TiCuAl4 (I4/mmm) by HSE06 (remark: doubtful: it includes the strain energy of another functional's geometry) => formation energy from the elements -0.04 eV per atom
rhombohedral PdAu₁₂In₆ (R-3) by r²SCAN+SOC => formation energy from the elements -0.16 eV per atom
monoclinic Ga₂Al₃O₈ (C2/m) by r²SCAN+D4 (remark: doubtful: it includes the strain energy of another functional's geometry) => formation energy from the elements -2.71 eV per atom
Mn3FeB3C (Pm) by r2SCAN => formation energy from the elements -0.22 eV per atom